Crystal	Symmetry	System	Theory	Remark	Surface energy [J m⁻²]
CaRuNiSi2(100) surface	I-4m2	slab thickness = 5.9 Å	BEEF-vdW	doubtful: it includes the strain energy of another functional's geometry	1.7
Cs2CaCdI6(10-10) surface	P-3m1	slab thickness = 14.3 Å	LDA	doubtful: it includes the strain energy of another functional's geometry	0.1
CaO2(001) surface	Immm	slab thickness = 13.7 Å	HSE06	-	0.7
InAlAsSb(100) surface	Pmmn	slab thickness = 22.5 Å	HSE06	doubtful: it includes the strain energy of another functional's geometry	0.2
Mg4Pd5Au(110) surface	P4/mmm	slab thickness = 9.1 Å	r2SCAN	-	1.2
WNi2(110) surface	Immm	slab thickness = 4.2 Å	PET-OMat-S (machine-learned potential)	-	2.4
YRhIn(10-10) surface	P-62m	slab thickness = 19.2 Å	PET-OMat-S (machine-learned potential)	-	1.1
Cs2NiCl5(100) surface	I4mm	slab thickness = 18.0 Å	PBEsol	-	0.1
VCr(110) surface	Imma	slab thickness = 5.8 Å	PBEsol	-	3.6
D019 WIr3	P63/mmc	(10-11) surface, 9.7 Å film	r2SCAN	-	3.5
Ca3Zn2Ga(10-10) surface	P-3m1	slab thickness = 13.3 Å	WC	doubtful: it includes the strain energy of another functional's geometry	1.1
Sc3SbSe2(010) surface	C2/c	slab thickness = 5.9 Å	r2SCAN+SOC	doubtful: it includes the strain energy of another functional's geometry	0.9
V2Mo13	P-1	(010) surface, 12.7 Å film	BLYP	doubtful: it includes the strain energy of another functional's geometry	2.4
Mg4In3Ga2(100) surface	C2/m	slab thickness = 9.2 Å	PBEsol	-	0.7
Y3Sc2(11-20) surface	R-3m	slab thickness = 3.4 Å	r2SCAN+SOC	doubtful: it includes the strain energy of another functional's geometry	1.3
TiTa2NbC4(110) surface	P4mm	slab thickness = 6.6 Å	PET-OMAD-S (machine-learned potential)	-	1.7
MgBe2N2(10-11) surface	P-3m1	slab thickness = 13.6 Å	r2SCAN	-	1.2
CaPtAl(010) surface	Pbcm	slab thickness = 11.3 Å	r2SCAN+SOC	doubtful: it includes the strain energy of another functional's geometry	1.4
TiTaAl2C4(010) surface	C2/m	slab thickness = 6.2 Å	LDA	doubtful: it includes the strain energy of another functional's geometry	3.0
HfZrZn4(100) surface	Immm	slab thickness = 8.5 Å	r2SCAN	-	1.9
RbCaCl3	R3c	(11-20) surface, 11.3 Å film	r2SCAN	-	0.3
Ti2NbCN2(110) surface	I4mm	slab thickness = 8.6 Å	PET-OMat-S (machine-learned potential)	-	1.1
HfTa2Ge2(100) surface	P4/mbm	slab thickness = 13.9 Å	MACE-MPA-0 (machine-learned potential)	-	2.0
In3Cu2Co2Sb3(11-20) surface	P3m1	slab thickness = 4.1 Å	LDA	doubtful: it includes the strain energy of another functional's geometry	0.9